First-principles data

AuPd (space group R3̄m), Ga substitutional on Au (GaAu), site fraction 1/16 | PBEsol | length of lattice vector a 2.825 Å | unit-cell edge length c 13.57 Å | average bond length at the dopant site (12 nearest neighbors) 2.773 Å | per-atom volume change ΔV/V0 -0.606 %